First-principles data

- the reaction N2H4* + Cl* → NH2NH* + HCl* on Rh(111): optB88-vdW//rev-vdW-DF2 (remark: not checked against measurements) ΔE_rxn (species adsorbed separately) 1.09 eV
- tetragonal perovskite barium metatitanate, As_Ti: DD-RSH-CAM (remark: the perfect host is probably unstable at 0 K; this method missed its lab check) maximum stable charge state 1 e, lower limit of the stable charge states -1 e